Computed values

tetragonal PbTiO3 in P4mm, Hf on Pb's site | DD-RSH-CAM | r_min(Hf–O), charge state q = +2: 2.14 Å | Hf dopant offset from the lattice site at q = +2: 0.24 Å | r_min(Hf–O), charge state q = +1: 2.16 Å | Hf dopant offset from the lattice site at q = +1: 0.24 Å
B-Nb2O5, hafnium on the niobium site (HfNb) | DD-RSH-CAM (remark: this charge state isn't settled) | r_min(Hf–O), charge state q = +1: 1.94 Å | Hf dopant offset from the lattice site at q = +1: 0.22 Å | r_min(Hf–O), charge state q = 0: 1.98 Å | Hf dopant offset from the lattice site at q = 0: 0.22 Å | r_min(Hf–O), charge state q = -1: 1.94 Å | Hf dopant offset from the lattice site at q = -1: 0.04 Å
rhombohedral BaTiO3, hafnium on the titanium site (HfTi) | HSE06 (remark: this charge state isn't settled) | r_min(Hf–O), charge state q = +1: 2.03 Å | Hf dopant offset from the lattice site at q = +1: 0.13 Å | r_min(Hf–O), charge state q = 0: 2.04 Å | Hf dopant offset from the lattice site at q = 0: 0.12 Å
O6 Pb2 Ti1 Zr1 in R3m, #160, hafnium on the lead site (HfPb), at the 3a Wyckoff position with 9 O nearest neighbours, average distance 2.77 Å | r²SCAN | r_min(Hf–O), charge state q = +2: 1.96 Å | Hf dopant offset from the lattice site at q = +2: 0.71 Å | r_min(Hf–O), charge state q = +1: 1.99 Å | Hf dopant offset from the lattice site at q = +1: 0.72 Å
rutile GeO2 in P42/mnm, Hf on Ge's site | DD-RSH-CAM | r_min(Hf–O), charge state q = +2: 1.92 Å | Hf dopant offset from the lattice site at q = +2: 0.50 Å | r_min(Hf–O), charge state q = 0: 2.03 Å | Hf dopant offset from the lattice site at q = 0: 0.00 Å
O2 Zr1 in P4_2/nmc, #137, hafnium on the zirconium site (HfZr) | HSE06 | r_min(Hf–O), charge state q = +2: 2.01 Å | Hf dopant offset from the lattice site at q = +2: 0.29 Å | r_min(Hf–O), charge state q = 0: 2.07 Å | Hf dopant offset from the lattice site at q = 0: 0.00 Å
MgAl2O4 spinel in Fd-3m, #227, hafnium on the magnesium site (HfMg) | DD-RSH-CAM | r_min(Hf–O), charge state q = +2: 1.93 Å | Hf dopant offset from the lattice site at q = +2: 0.00 Å | r_min(Hf–O), charge state q = +1: 1.94 Å | Hf dopant offset from the lattice site at q = +1: 0.22 Å | r_min(Hf–O), charge state q = 0: 1.94 Å | Hf dopant offset from the lattice site at q = 0: 0.30 Å
inverse spinel Zn2SnO4 in P4_122, #91, hafnium on the zinc site (HfZn), at the 4a Wyckoff position with 6 O nearest neighbours, average distance 2.13 Å | r²SCAN | r_min(Hf–O), charge state q = +2: 2.01 Å | Hf dopant offset from the lattice site at q = +2: 0.05 Å